First-principles data

| Formula | Space group | Case | Method | Result |
|---|---|---|---|---|
| rutile SnO2 | P42/mnm | Rh on Sn's site | DD-RSH-CAM | nearest-neighbour distance d$_{NN}$ of Rh (neighbour: O), charge -1 2.05 Å; Δr(Rh) from the lattice site, q = -1 0.00 Å |
| monoclinic ZrO$_2$ | P2$_1$/c | Rh incorporated on the Zr sublattice (Rh$_\text{Zr}$) | r2SCAN | nearest-neighbour distance d$_{NN}$ of Rh (neighbour: O), charge +4 1.87 Å; Δr(Rh) from the lattice site, q = +4 0.45 Å; nearest-neighbour distance d$_{NN}$ of Rh (neighbour: O), charge +2 1.86 Å; Δr(Rh) from the lattice site, q = +2 0.28 Å; nearest-neighbour distance d$_{NN}$ of Rh (neighbour: O), charge -3 1.99 Å; Δr(Rh) from the lattice site, q = -3 0.89 Å |